Calculated properties

GGA-PBEsol gives K2MgH2F2 (I4/mmm) a lowest Γ-point phonon frequency excluding acoustic modes (imaginary reported as negative) of 108.5 1/cm, a relative permittivity εr (electronic contribution, averaged over directions) of 2.522, a polarization-averaged long-wavelength refractive index of 1.588 and a double refraction (ne − no) of 0.009.

GGA-PBE gives CoNi4Al5 (No. 83) a lowest Γ-point phonon frequency excluding acoustic modes (imaginary reported as negative) of 118.7 1/cm.

MACE-MPA-0 (machine-learned potential) gives BaSrRh4Ge4 (No. 12) a lowest Γ-point phonon frequency excluding acoustic modes (imaginary reported as negative) of 46.60 1/cm.

PBE+D3(BJ) gives HfPt2Se6 (No. 12) a lowest Γ-point phonon frequency excluding acoustic modes (imaginary reported as negative) of -47.99 1/cm.

GGA-PBEsol predicts that GaVC2 (No. 156) has a lowest Γ-point phonon frequency excluding acoustic modes (imaginary reported as negative) of 65.21 1/cm.

PET-OMat-S (machine-learned potential) predicts that ZrNiSi2 (No. 31) has a lowest Γ-point phonon frequency excluding acoustic modes (imaginary reported as negative) of 104.3 1/cm.

EAM (force field) gives Fe2CoNi (No. 47) a lowest Γ-point phonon frequency excluding acoustic modes (imaginary reported as negative) of 84.08 1/cm.

MACE-MPA-0 (machine-learned potential) gives Ga2Al3As4Sb (R3m) a lowest Γ-point phonon frequency excluding acoustic modes (imaginary reported as negative) of 38.15 1/cm.

MACE-MPA-0 (machine-learned potential) gives ordered Cs0.5Rb0.5H (No. 166) a lowest Γ-point phonon frequency excluding acoustic modes (imaginary reported as negative) of 44.78 1/cm.

PET-MAD-S 1.6 (machine-learned potential) gives ordered PtGe0.5Si0.5 (No. 26) a lowest Γ-point phonon frequency excluding acoustic modes (imaginary reported as negative) of -31.54 1/cm.

SevenNet-0 (machine-learned potential) predicts that Fe3Ni4 (No. 12) has a lowest Γ-point phonon frequency excluding acoustic modes (imaginary reported as negative) of 85.27 1/cm.

PET-OMat-S (machine-learned potential) predicts that SnSi2Ge3 (No. 156) has a lowest Γ-point phonon frequency excluding acoustic modes (imaginary reported as negative) of 47.94 1/cm.

Stillinger-Weber (force field) predicts that Hg2Zn3S4Se (No. 44) has a lowest Γ-point phonon frequency excluding acoustic modes (imaginary reported as negative) of 42.52 1/cm.

PET-OMAD-S (machine-learned potential) predicts that Sr2HfZrN4 (C2/m) has a lowest Γ-point phonon frequency excluding acoustic modes (imaginary reported as negative) of 84.08 1/cm.

EAM (force field) gives AgCu2Al3 (C2) a lowest Γ-point phonon frequency excluding acoustic modes (imaginary reported as negative) of 94.86 1/cm.

GGA-PBEsol gives HfSnS4 (P21) a lowest Γ-point phonon frequency excluding acoustic modes (imaginary reported as negative) of 58.48 1/cm.

PET-OMat-S (machine-learned potential) gives Be2Co4GaGe (No. 166) a lowest Γ-point phonon frequency excluding acoustic modes (imaginary reported as negative) of 125.2 1/cm.

GGA-PBE predicts that Fe2SbAsS2 (No. 7) has a lowest Γ-point phonon frequency excluding acoustic modes (imaginary reported as negative) of 116.7 1/cm.

PET-OMat-S (machine-learned potential) gives YScAlN3 (No. 12) a lowest Γ-point phonon frequency excluding acoustic modes (imaginary reported as negative) of 131.7 1/cm.

PET-OMat-S+D3(BJ) (machine-learned potential) predicts that SnSiS2Se2 (No. 6) has a lowest Γ-point phonon frequency excluding acoustic modes (imaginary reported as negative) of 91.70 1/cm.

PET-OMAD-S (machine-learned potential) gives Ti2AgCu (No. 99) a lowest Γ-point phonon frequency excluding acoustic modes (imaginary reported as negative) of 151.0 1/cm.

GGA-PBE gives Fe3Co2Ni (P4/mmm) a lowest Γ-point phonon frequency excluding acoustic modes (imaginary reported as negative) of 130.7 1/cm.

GGA-PBE gives PdNiGeSi (No. 31) a lowest Γ-point phonon frequency excluding acoustic modes (imaginary reported as negative) of 94.04 1/cm.

PET-OMAD-S (machine-learned potential) predicts that Ta2WMo2 (No. 69) has a lowest Γ-point phonon frequency excluding acoustic modes (imaginary reported as negative) of 65.39 1/cm.

GGA-PBE gives Na2Bi2S3Te (No. 8) a lowest Γ-point phonon frequency excluding acoustic modes (imaginary reported as negative) of 36.98 1/cm.

MACE-MPA-0 (machine-learned potential) gives PtBi2 (I4/mmm) a lowest Γ-point phonon frequency excluding acoustic modes (imaginary reported as negative) of 32.74 1/cm.

GGA-PBE predicts that TiCoNiAl (No. 99) has a lowest Γ-point phonon frequency excluding acoustic modes (imaginary reported as negative) of 165.2 1/cm.

MACE-MPA-0 (machine-learned potential) predicts that NiZnAl2 (P21/m) has a lowest Γ-point phonon frequency excluding acoustic modes (imaginary reported as negative) of 88.30 1/cm.

MACE-MPA-0+D3(BJ) (machine-learned potential) gives BiSb3Se3Te3 (No. 8) a lowest Γ-point phonon frequency excluding acoustic modes (imaginary reported as negative) of 40.05 1/cm.

SevenNet-0+D3(BJ) (machine-learned potential) predicts that Sn3GeSSe7 (Pm) has a lowest Γ-point phonon frequency excluding acoustic modes (imaginary reported as negative) of 19.13 1/cm.

MACE-MPA-0 (machine-learned potential) gives NiAgIn4 (No. 97) a lowest Γ-point phonon frequency excluding acoustic modes (imaginary reported as negative) of 50.49 1/cm.

SevenNet-l3i5 (machine-learned potential) predicts that InGa2P2As (No. 8) has a lowest Γ-point phonon frequency excluding acoustic modes (imaginary reported as negative) of 82.85 1/cm.